- C2H8N4O4S2 in P-1: r2SCAN with spin–orbit coupling valence-band spin splitting 0.00 meV, valence-band spin-splitting coefficient α 0.00 eV Å, conduction-band spin splitting 0.00 meV, conduction-band spin-splitting constant α 0.00 eV Å
- NaY(SO₄)₂ (sodium yttrium double sulfate) in P2₁/m: r2SCAN with spin–orbit coupling valence-band spin splitting 0.00 meV, valence-band spin-splitting coefficient α 0.00 eV Å, conduction-band spin splitting 0.00 meV, conduction-band spin-splitting constant α 0.00 eV Å
- C₅H₁₁Cl₂O₃V in P1̄: r2SCAN with spin–orbit coupling valence-band spin splitting 0.00 meV, valence-band spin-splitting coefficient α 0.00 eV Å, conduction-band spin splitting 0.00 meV, conduction-band spin-splitting constant α 0.00 eV Å
- B₃S₃Br₃ in P2₁/c: r2SCAN with spin–orbit coupling valence-band spin splitting 0.00 meV, valence-band spin-splitting coefficient α 0.00 eV Å, conduction-band spin splitting 0.00 meV, conduction-band spin-splitting constant α 0.00 eV Å
- Rb₃BeCl₅ in I4/mcm: r2SCAN with spin–orbit coupling valence-band spin splitting 0.00 meV, valence-band spin-splitting coefficient α 0.00 eV Å, conduction-band spin splitting 0.00 meV, conduction-band spin-splitting constant α 0.00 eV Å
- La₂CuScTe₅ in Cmc2₁: r2SCAN with spin–orbit coupling valence-band spin splitting 18 meV, valence-band spin-splitting coefficient α 0.46 eV Å, conduction-band spin splitting 10 meV, conduction-band spin-splitting constant α 0.18 eV Å
- Li₂BaGeTeSe₃ in Cm: r2SCAN with spin–orbit coupling valence-band spin splitting 12 meV, valence-band spin-splitting coefficient α 0.22 eV Å, conduction-band spin splitting 0.00 meV, conduction-band spin-splitting constant α 0.13 eV Å
- KSe₂Br₄ in P1: r2SCAN with spin–orbit coupling valence-band spin splitting 6 meV, valence-band spin-splitting coefficient α 0.05 eV Å, conduction-band spin splitting 53 meV
- C₇H₈BrNO₂S in P2₁/c: r2SCAN with spin–orbit coupling valence-band spin splitting 0.00 meV, valence-band spin-splitting coefficient α 0.00 eV Å, conduction-band spin splitting 0.00 meV, conduction-band spin-splitting constant α 0.00 eV Å
- Cs₂RbF₃ in Immm: r2SCAN with spin–orbit coupling valence-band spin splitting 0.00 meV, valence-band spin-splitting coefficient α 0.00 eV Å, conduction-band spin splitting 0.00 meV, conduction-band spin-splitting constant α 0.00 eV Å
- Cs₂SrMgF₆ in P4/mmm: r2SCAN with spin–orbit coupling valence-band spin splitting 0.00 meV, valence-band spin-splitting coefficient α 0.00 eV Å, conduction-band spin splitting 0.00 meV, conduction-band spin-splitting constant α 0.00 eV Å
- FeP4 in C2221: r2SCAN with spin–orbit coupling valence-band spin splitting 25 meV, conduction-band spin splitting 20 meV